Computed values

* CsAlTe2 in C2/c, monoclinic, P_{Te}, on 1 of 24 sublattice sites: DFT-LDA (remark: doubtful: it includes the strain energy of another functional's geometry) substitution energy E_sub 1.75 eV